## Hf at a Σ = 5 (001) twist boundary in bcc Mo, Mo substitutional site, 1.7 Å off the boundary plane, 1 solute/0.99 nm²
r²SCAN results
remark: this method missed its lab check
energy of the segregated solute minus that of the solute on a substitutional site in bulk Mo: -0.17 eV

## interfacial Ga in the Mo(110)/Si₃N₄(0001) coincidence interface (beta polymorph of Si₃N₄), solute at an Mo site, 1.2 Å from the interface plane, 1.05 nm² of interface per solute atom, matching 15:2 surface unit cells, rotated 19.5°, Si₃N₄ at 3.6% and 1.5% strain
r²SCAN results
remark: not checked against measurements; an idealized interface, with no sites tried inside the Si3N4
energy of the segregated solute minus that of the solute on a substitutional site in bulk Mo: -0.55 eV

## zirconium at the coincidence-lattice interface of molybdenum (110) with the tantalum-terminated (0001) face of WC-type TaN, most compressed Mo site, solute density 1/1.05 nm⁻², coincidence cell 15:14, twist 0.4°, ε(TaN) = 1.4%, -0.7%
r²SCAN results
remark: not checked against measurements; an idealized interface, with no sites tried inside the TaN
energy of the segregated solute minus that of the solute on a substitutional site in bulk Mo: 0.07 eV

## Mg-segregated Mo(110)/3C-SiC(111) coincidence interface, Si-terminated, solute coverage 1 atom per 0.84 nm², 6:5 coincidence cell, 19.5° rotation, SiC strained 2.3% and 0.2%
PBEsol results
remark: not checked against measurements; an idealized interface, with no sites tried inside the SiC
minimum segregation energy over all sites, relative to a substitutional site in bulk Mo (negative if bound): -0.58 eV

## Au solute at the CSL-matched Mo(110)‖Ru(0001) interface, one impurity atom per 1.05 nm², near-coincidence match of 15:16 surface cells, in-plane rotation 24.7°, misfit accommodated by straining the ruthenium 3% and 0.9%
r²SCAN results
remark: not checked against measurements; an idealized interface, with no sites tried inside the Ru
minimum segregation energy over all sites, relative to a substitutional site in bulk Mo (negative if bound): -0.74 eV

## Ga at the coincidence boundary between Mo (001) and TiN (001), substituting on the most open Mo site, one solute atom per 0.79 nm², matched at 8:9 surface cells, rotated by 45°, TiN strained by -0.7% and -0.7%
r²SCAN results
remark: not checked against measurements; an idealized interface, with no sites tried inside the TiN
energy of the segregated solute minus that of the solute on a substitutional site in bulk Mo: 0.71 eV

## Bi at the Mo(110)/α-quartz SiO₂(0001) coincidence interface with O-terminated SiO₂, solute coverage 1 atom per 1.19 nm², 17:6 coincidence cell, 4.7° rotation, SiO₂ strained -0.9% and -4.3%
PBEsol results
remark: not checked against measurements; an idealized interface, with no sites tried inside the SiO2; the partner has distorted
minimum segregation energy over all sites, relative to a substitutional site in bulk Mo (negative if bound): -1.97 eV